DFT results

Within RPBE, a single Ir adatom at a close-packed step of Ag(100) (remark: the adatom is metastable, as it's lower once it enters or rearranges the surface) is found to have an E(step foot) − E(terrace) of -0.346 eV.

a single Al adatom at a B-type step on Al(111) with Ag in every other edge site was studied in RPBE (remark: the adatom is metastable, as it's lower once it enters or rearranges the surface; the added element's arrangement is assumed), where its E(step foot) − E(terrace) equals -0.499 eV.

Within r2SCAN+rVV10, the isolated Pd adatom on Hf(0001) at an A step (square microfacet) (remark: the slab's magnetism may be an artefact) is found to have an E(step foot) − E(terrace) of -0.584 eV.

a single Mg adatom at an A step (with a square microfacet) of Pd(111) was studied in GGA-PBEsol, where its E(step foot) − E(terrace) equals -0.827 eV.

Within RPBE, isolated Pd(ads) at step B (triangular microfacet) of Ru(0001) is found to have an E(step foot) − E(terrace) of -0.509 eV.

a single Rh adatom at a B step (with a triangular microfacet) of Ir(111) was studied in GGA-PBEsol, where its E(step foot) − E(terrace) equals -1.099 eV.

a single Mn adatom at a close-packed step of Ni(100) was studied in RPBE, where its E(step foot) − E(terrace) equals -0.427 eV.

Within r2SCAN+rVV10, the isolated Ru adatom on Re(0001) at an A step (square microfacet) is found to have an E(step foot) − E(terrace) of -1.202 eV.

Within GGA-PBEsol, a single Co adatom at a close-packed step of Mo(110) (remark: functionals disagree on its spin) is found to have an E(step foot) − E(terrace) of -0.469 eV.

a single In adatom at an A step (with a square microfacet) of Cu(111) was studied in RPBE, where its E(step foot) − E(terrace) equals -0.394 eV.

Within r2SCAN+rVV10, a single Mn adatom at a B step (with a triangular microfacet) of Mg(0001) is found to have an E(step foot) − E(terrace) of -0.815 eV.

Within RPBE, isolated Ru(ads) at step B (triangular microfacet) of Os(0001) (remark: functionals disagree on its spin) is found to have an E(step foot) − E(terrace) of -0.510 eV.

the isolated Fe adatom on Pt(111) at an A step (square microfacet) was studied in r2SCAN+rVV10 (remark: the slab's magnetism may be an artefact), where its E(step foot) − E(terrace) equals -1.097 eV.

Within r2SCAN+rVV10, the isolated Sb adatom on Rh(111) at an A step (square microfacet) (remark: the slab's magnetism may be an artefact) is found to have an E(step foot) − E(terrace) of -1.002 eV.

Within r2SCAN+rVV10, an isolated Al adatom at a close-packed step edge of Ta(110) (remark: the program warned about an electronic state; the slab's magnetism may be an artefact) is found to have an E(step foot) − E(terrace) of -0.908 eV.